{"compound": "Sc₃Ir₂Ga", "space_group": "P4/mmm, No. 123", "method": "PBEsol", "volume [Å³/atom]": 16.8}
{"compound": "BeSe₂", "space_group": "C2/m, No. 12", "method": "LDA", "DOS near EF (about ±0.2 eV) [states/eV per atom]": 0.225, "average band velocity magnitude at EF [10⁵ m/s]": 4.388}
{"compound": "Rb₂NaGaI₄", "space_group": "P2/m, No. 10", "method": "PET-MAD-S 1.6 (machine-learned potential)", "volume [Å³/atom]": 41.9}
{"compound": "Sc₃PTe₂", "space_group": "I4/mmm, No. 139", "method": "HSE06", "volume [Å³/atom]": 23.2}
{"compound": "CsRbSrTe2O8", "space_group": "R3m", "method": "r2SCAN", "remark": "without LO-TO splitting", "highest-frequency Γ mode without LO–TO splitting [cm-1]": 848}
{"compound": "ordered Mg₀.₂Cd₀.₈S", "space_group": "R3m, No. 160", "system": "-3.6% biaxial strain in the (11-20) plane, other dimensions held", "method": "PBEsol", "remark": "without LO-TO splitting", "highest-frequency Γ mode without LO–TO splitting [cm-1]": 398}
{"compound": "Al₂BN₂P", "space_group": "Imm2, No. 44", "method": "PBEsol", "remark": "doubtful", "⟨ε∞⟩": 6.866, "directionally averaged long-wavelength refractive index": 2.620}
{"compound": "Ti₂Nb₂N₃", "space_group": "I4/mmm, No. 139", "system": "on the lattice of Ti2Mo2N3", "method": "r2SCAN+SOC", "DOS near EF (about ±0.2 eV) [states/eV per atom]": 0.446}
{"compound": "Ru₂Pt₃Ag", "space_group": "P4/mmm, No. 123", "method": "LDA", "DOS near EF (about ±0.2 eV) [states/eV per atom]": 1.253}
{"compound": "PbP", "space_group": "P-3m1, No. 164", "method": "optB86b-vdW", "volume [Å³/atom]": 24.2}
{"compound": "Lu₃Ni₂Au", "space_group": "P4/mmm, No. 123", "method": "HSE06", "elastic constant C33 [GPa]": 166.5, "elastic constant C44 [GPa]": 38.65, "Poisson's ratio νH in the Hill approximation": 0.313, "longitudinal acoustic velocity (polycrystalline average) [km/s]": 3.539, "polycrystalline shear wave velocity [km/s]": 1.846, "ΘD (elastic) [K]": 229.1}
{"compound": "CuAgZnSiTe₄", "space_group": "I-4, No. 82", "method": "r2SCAN", "effective mass of electrons [m_e]": 0.08}